Simulation summary

1. Ag(C2H6N2S)(CN) (P-1): r²SCAN+rVV10 (remark: without LO-TO splitting) highest optical phonon frequency at Γ 3469 cm^-1